Simulation summary

| compound | case | theory | electron affinity [eV] |
|---|---|---|---|
| Cr₂TeO₆ | (001) slab, ca. 9 Å thick | r2SCAN meta-GGA | 6.03 |